[LC-ωPBE-D3(BJ)/SMD//B3LYP-D4 with no outer waters] the aqueous conversion of [TeO2(C2H3O2)(OH)3]²⁻ (octahedral, singlet, ligand bound by 1 carboxyl O) to [TeO3(C2H3O2)(OH)]²⁻ (trigonal bipyramidal, singlet, ligand bound by 1 carboxyl O), balanced by liquid water; ligand, in any protonation state: acetate (remark: not checked against measurements): standard-state Gibbs free energy change (25 °C) = 7.2 kJ mol⁻¹
[r2SCAN-D4/SMD//B3LYP-D4 with no outer waters] aqueous conversion of [Sn(C3H2O4)(OH)]⁻ (distorted trigonal pyramidal, singlet, ligand bound by 2 carboxyl O) to [Sn(C3H2O4)(OH)(H2O)]⁻ (trigonal pyramidal, singlet, ligand bound by 1 carboxyl O), balanced by liquid water; ligand, in any protonation state: malonate (remark: not checked against measurements): standard-state Gibbs free energy change (25 °C) = 23.2 kJ mol⁻¹
[PBE0-D3(BJ)/SMD//B3LYP-D4 with no outer waters] aqueous conversion of [VF3(OH)(H2O)2]⁻ (distorted octahedral, triplet) to [VF3(OH)(H2O)]⁻ (trigonal bipyramidal, triplet), H₂O(l) used to balance the equation (remark: not checked against measurements): standard-state Gibbs free energy change (25 °C) = -11.4 kJ mol⁻¹
[PBE0-D3(BJ)/SMD//B3LYP-D4 with no outer waters] aqueous conversion of [Te(C4H3O6)(OH)4]⁻ (octahedral, singlet, ligand bound by 2 alcohol O, protonated at carboxyl O) to [TeO(C4H4O6)(OH)3]⁻ (octahedral, singlet, ligand bound by 2 alcohol O, protonated at carboxyl O ×2), balanced by liquid water; ligand, in any protonation state: L-tartrate (remark: not checked against measurements): standard-state Gibbs free energy change (25 °C) = 6.6 kJ mol⁻¹
[r2SCAN-D4/SMD//B3LYP-D4 with no outer waters] aqueous conversion of [Pt(SO4)(OH)2(H2O)3] (octahedral, singlet, ligand bound by 1 sulfuryl O) to [Pt(HSO4)(OH)3(H2O)2] (octahedral, singlet, ligand bound by 1 sulfuryl O, protonated at sulfuryl O), balanced by liquid water; ligand, in any protonation state: sulfate (remark: not checked against measurements): standard-state Gibbs free energy change (25 °C) = 4.4 kJ mol⁻¹
[r2SCAN-D4/SMD//B3LYP-D4 with no outer waters] the aqueous conversion of [Fe(C3H4N2)2(H2O)4]²⁺ (octahedral, quintet, ligand bound by 2 ring N, protonated at ring N ×2) to [Fe(C3H4N2)2(H2O)3]²⁺ (trigonal bipyramidal, quintet, ligand bound by 2 ring N, protonated at ring N ×2), balanced by liquid water; ligand, in any protonation state: imidazole (remark: not checked against measurements): standard-state Gibbs free energy change (25 °C) = 9.3 kJ mol⁻¹
[ωB97M-V/SMD//B3LYP-D4 with no outer waters] aqueous conversion of [Ni(C3H4N2)2(OH)(H2O)3]⁺ (octahedral, triplet, ligand bound by 2 ring N, protonated at ring N ×2) to [Ni(C3H4N2)2(OH)(H2O)]⁺ (square planar, singlet, ligand bound by 2 ring N, protonated at ring N ×2), balanced by liquid water; ligand, in any protonation state: pyrazole (remark: not checked against measurements): standard-state Gibbs free energy change (25 °C) = 71.3 kJ mol⁻¹
[ωB97M-V/SMD//B3LYP-D4 with no outer waters] aqueous conversion of [TiF2(OH)3(H2O)]²⁻ (octahedral, doublet) to [TiF2(OH)3]²⁻ (trigonal bipyramidal, doublet), H₂O(l) used to balance the equation (remark: not checked against measurements): standard-state Gibbs free energy change (25 °C) = -15.7 kJ mol⁻¹
[PBE0-D3(BJ)/SMD//B3LYP-D4 with no outer waters] aqueous conversion of [VO(C5H7O2)(H2O)3]⁺ (distorted octahedral, doublet, ligand bound by 2 carbonyl O) to [VO(C5H7O2)(H2O)2]⁺ (square pyramidal, doublet, ligand bound by 2 carbonyl O), balanced by liquid water; ligand, in any protonation state: acetylacetonate (remark: not checked against measurements): standard-state Gibbs free energy change (25 °C) = 0.5 kJ mol⁻¹
[ωB97M-V/SMD//B3LYP-D4 with no outer waters] aqueous conversion of [TeF2(OH)3]⁻ (distorted square pyramidal, singlet) to [TeOF2(OH)]⁻ (seesaw, singlet), H₂O(l) used to balance the equation (remark: not checked against measurements): standard-state Gibbs free energy change (25 °C) = -19.8 kJ mol⁻¹
[ωB97M-V/SMD//B3LYP-D4 with no outer waters] aqueous conversion of [Hg(NH2OH)2(H2O)3]²⁺ (distorted square pyramidal, singlet, ligand bound by 2 amine N, protonated at O on N ×2) to [Hg(NH2OH)2(H2O)]²⁺ (T-shaped, singlet, ligand bound by 2 amine N, protonated at O on N ×2), balanced by liquid water; ligand, in any protonation state: hydroxylamine (remark: not checked against measurements): standard-state Gibbs free energy change (25 °C) = 15.1 kJ mol⁻¹
[ωB97M-V/SMD//B3LYP-D4 with 12 explicit outer waters and a learned potential's vibrations] the aqueous conversion of [V(C2H4O2)(OH)(H2O)4]²⁺ (octahedral, triplet, ligand bound by 1 carboxyl O, protonated at carboxyl O) to [V(C2H3O2)(H2O)5]²⁺ (capped trigonal prismatic, triplet, ligand bound by 2 carboxyl O), balanced by liquid water; ligand, in any protonation state: acetate (remark: not checked against measurements; unsure by about 10 kJ/mol): standard-state Gibbs free energy change (25 °C) = 14.0 kJ mol⁻¹
[r2SCAN-D4/SMD//B3LYP-D4 with no outer waters] aqueous conversion of [Hf(C9H6NO)(OH)(H2O)5]²⁺ (dodecahedral, singlet, ligand bound by 1 phenolic O and 1 ring N) to [Hf(C9H7NO)(OH)2(H2O)4]²⁺ (capped trigonal prismatic, singlet, ligand bound by 1 phenolic O, protonated at ring N), balanced by liquid water; ligand, in any protonation state: 8-hydroxyquinolinate (remark: not checked against measurements): standard-state Gibbs free energy change (25 °C) = -5.0 kJ mol⁻¹
[LC-ωPBE-D3(BJ)/SMD//B3LYP-D4 with no outer waters] aqueous conversion of [Ce(H3SiO4)(OH)(H2O)6]²⁺ (square antiprismatic, singlet, ligand bound by 1 O, protonated at O ×3) to [Ce(H3SiO4)(OH)(H2O)4]²⁺ (octahedral, singlet, ligand bound by 1 O, protonated at O ×3), balanced by liquid water; ligand, in any protonation state: silicate (remark: not checked against measurements): standard-state Gibbs free energy change (25 °C) = -4.3 kJ mol⁻¹
[r2SCAN-D4/SMD//B3LYP-D4 with no outer waters] aqueous conversion of [Ga(C2H8N2)3]³⁺ (octahedral, singlet, ligand bound by 6 amine N) to [Ga(C2H8N2)2(C2H9N2)(OH)]³⁺ (octahedral, singlet, ligand bound by 5 amine N, protonated at amine N), balanced by liquid water; ligand, in any protonation state: ethylenediamine (remark: not checked against measurements): standard-state Gibbs free energy change (25 °C) = 15.6 kJ mol⁻¹
[LC-ωPBE-D3(BJ)/SMD//B3LYP-D4 with no outer waters] aqueous conversion of [Ca(C4H5O6)(H2O)7]⁺ (square antiprismatic, singlet, ligand bound by 1 carboxyl O, protonated at alcohol O ×2 and carboxyl O) to [Ca(C4H5O6)(H2O)4]⁺ (capped trigonal prismatic, singlet, ligand bound by 1 alcohol OH and 2 carboxyl O, protonated at alcohol O, carboxyl O and coordinated alcohol O), balanced by liquid water; ligand, in any protonation state: L-tartrate (remark: not checked against measurements): standard-state Gibbs free energy change (25 °C) = -23.5 kJ mol⁻¹
[ωB97M-V/SMD//B3LYP-D4 with no outer waters] the aqueous conversion of [As(H2PO4)2(OH)] (trigonal pyramidal, singlet, ligand bound by 2 phosphoryl O, protonated at phosphoryl O ×4) to [As(H2PO4)2(OH)(H2O)] (seesaw, singlet, ligand bound by 2 phosphoryl O, protonated at phosphoryl O ×4), balanced by liquid water; ligand, in any protonation state: phosphate (remark: not checked against measurements): standard-state Gibbs free energy change (25 °C) = 18.9 kJ mol⁻¹
[LC-ωPBE-D3(BJ)/SMD//B3LYP-D4 with no outer waters] aqueous conversion of [Ce(C8H4O4)(H2O)8]⁺ (tricapped trigonal prismatic, doublet, ligand bound by 1 carboxyl O) to [Ce(C8H4O4)(H2O)6]⁺ (square antiprismatic, doublet, ligand bound by 2 carboxyl O), balanced by liquid water; ligand, in any protonation state: phthalate (remark: not checked against measurements): standard-state Gibbs free energy change (25 °C) = -23.1 kJ mol⁻¹
[LC-ωPBE-D3(BJ)/SMD//B3LYP-D4 with no outer waters] the aqueous conversion of [Sc(H2PO4)2(H2O)4]⁺ (octahedral, singlet, ligand bound by 2 phosphoryl O, protonated at phosphoryl O ×4) to [Sc(H2PO4)2(H2O)4]⁺ (pentagonal bipyramidal, singlet, ligand bound by 3 phosphoryl O, protonated at phosphoryl O ×4), ligand, in any protonation state: phosphate (remark: not checked against measurements): standard-state Gibbs free energy change (25 °C) = 12.2 kJ mol⁻¹
[r2SCAN-D4/SMD//B3LYP-D4 with no outer waters] aqueous conversion of [Pd(C2H7NO)2]²⁺ (square planar, singlet, ligand bound by 2 alcohol OH and 2 amine N, protonated at coordinated alcohol O ×2) to [Pd(C2H7NO)2(H2O)]²⁺ (square planar, singlet, ligand bound by 1 alcohol OH and 2 amine N, protonated at alcohol O and coordinated alcohol O), balanced by liquid water; ligand, in any protonation state: ethanolamine (remark: not checked against measurements): standard-state Gibbs free energy change (25 °C) = 8.0 kJ mol⁻¹
[LC-ωPBE-D3(BJ)/SMD//B3LYP-D4 with no outer waters] the aqueous conversion of [Ta(C6H5O3)(OH)4] (distorted octahedral, singlet, ligand bound by 1 carbonyl O and 1 phenolic O) to [Ta(C6H5O3)(OH)4(H2O)] (octahedral, singlet, ligand bound by 1 phenolic O), balanced by liquid water; ligand, in any protonation state: maltolate (remark: not checked against measurements): standard-state Gibbs free energy change (25 °C) = 26.3 kJ mol⁻¹
[ωB97M-V/SMD//B3LYP-D4 with no outer waters] aqueous conversion of [ScCl2(OH)(H2O)3] (distorted octahedral, singlet) to [ScCl2(OH)(H2O)4] (pentagonal bipyramidal, singlet), H₂O(l) used to balance the equation (remark: not checked against measurements): standard-state Gibbs free energy change (25 °C) = 28.1 kJ mol⁻¹
[r2SCAN-D4/SMD//B3LYP-D4 with no outer waters] aqueous conversion of [Hf(H3SiO4)(OH)2(H2O)3]⁺ (distorted octahedral, singlet, ligand bound by 1 O, protonated at O ×3) to [Hf(H3SiO4)(OH)2(H2O)4]⁺ (pentagonal bipyramidal, singlet, ligand bound by 1 O, protonated at O ×3), balanced by liquid water; ligand, in any protonation state: silicate (remark: not checked against measurements): standard-state Gibbs free energy change (25 °C) = 17.5 kJ mol⁻¹